First-principles data

| formula | space group | theory | result |
|---|---|---|---|
| monoclinic Ga₂Al₄P₃As₃ | Pm, No. 6 | B3LYP | calculated maximum gap around the Fermi energy 2.620 eV; calculated HOMO-LUMO energy gap ΔE_HL 2.620 eV |
| orthorhombic BaZn₂Al₅ | Immm, No. 71 | DFT-r2SCAN | near-Fermi-level density of states (DOS, window half-width ≈ 0.4 eV) 0.274 states/eV per atom |